Within HSE06 ΔSCF on r²SCAN+rVV10 geometries, an O atom (in a molecule with no bond to the surface; bonded to H and C; donating an H bond to O) of intact adsorbed EtCOOH on a-SiO<sub>2</sub> (4.1 OH/nm²) (coverage 0.69 × 10¹⁴ cm⁻²) (remark: its lab check passed, but had no case like this; one small patch, and a learned potential made the glass; the surface is metastable, as it has a lower form) is found to have an O 1s core-electron binding energy (CEBE) from the adsorbate-free substrate's vacuum level on a scale anchored to one measured line of 539.20 eV and a XPS chemical shift of O 1s from the substrate component of 1.04 eV.